DFT results

LAK on r2SCAN geometries predicts that an O atom (bonded to 1 Ga and 3 Zn; 2.85 Å from the defect) at an O vacancy holding one H (charge -1; as H on metal; the missing O was bonded to 1 Ga and 2 Zn; nearest metals Zn at 1.6 Å, Zn at 1.7 Å, Zn at 2.1 Å, Zn at 2.2 Å and Zn at 3.3 Å) in amorphous indium gallium zinc oxide with an atomic ratio of In:Ga:Zn = 1:1:4 (remark: such values missed their lab check; a learned potential made the glass; it may ionize in a larger cell; metals trap two of the electrons, and in HSE06 such forms are almost never as stable as charge +1; includes a lasting rearrangement of the glass) has an oxygen-17 quadrupolar coupling C_Q of 2.28 MHz.

HSE06 ΔSCF predicts that a Ga atom (bonded to 4 N at 1.95 to 1.97 Å; 4.9 Å from the defect's centre; 1.0 Å into the Al0.25Ga0.75N from the interface at the N face (000-1) of GaN) at interstitial H (charge -1; 0.3 Å into the Al0.25Ga0.75N from the interface at the N face (000-1) of GaN) in a stack of pseudomorphic Al<sub>0.25</sub>Ga<sub>0.75</sub>N/GaN(0001) (remark: atoms' shifts narrowly missed their lab check; one small model of the interface; the alloy is an ordered stand-in; includes this model's interface dipole) has a shift in the gallium 2p core-electron binding energy from its mean inside the pristine GaN of -0.29 eV.

PBE0-D3(BJ)//ωB97X-D3(BJ) gives the gas-phase ion-pair formation e⁻ + TeHPh → TeH⁻ + Ph⁺ + e⁻ (remark: not checked against measurements) a minimum energy thermochemically required for the reaction at 0 K of 8.90 eV.

rev-vdW-DF2//r2SCAN+rVV10 gives the reaction O-[C4H12NSi]* + AlMe3 → O-AlMe2* + [C4H12NSi]Me (AlMe3 = trimethylaluminium) at a full inhibitor layer of bis(dimethylamino)dimethylsilane (bound by SiMe2(NMe2)2 + H* → SiC4H12N* + C2H7N; 2.1 per nm²) on a-SiO<sub>2</sub> with an OH site density of 4.1 sites/nm² (supercell area of 1.45 nm²) (remark: not checked against measurements; one patch of a glass that a learned potential made; other bonds change too; the slab has a lower form) a reaction energy including product desorption, relative to the separated reactants of -1.00 eV.